formula & space group & method & theoretical direct gap E$_g$^dir [eV] \\
\hline
Ag2BeGeO4 & I-4 & DFT-HSE06 & 2.52 \\